According to HISS, tin on gallium's site with extra hydrogen near the interface of amorphous SiO2 on amorphous InGaZnO4, model 2 (6.3 Å into the amorphous InGaZnO4 from interface 1) (remark: one site in one model; not checked against measurements) has a ΔE of the passivation reaction with H2 molecules as reference, EF = midgap of a-InGaZnO4 (ΔE < 0 exothermic) of -2.34 eV.

According to HSE06, substitutional magnesium (Mg_Zn) with additional hydrogen near the a-HfO2/a-InGaZn4O7 heterointerface (2.3 Å into the amorphous InGaZn4O7 from interface 1) (remark: one site in one model; not checked against measurements) has a ΔE of the passivation reaction with H2 molecules as reference, EF = midgap of a-InGaZn4O7 (ΔE < 0 exothermic) of -2.05 eV.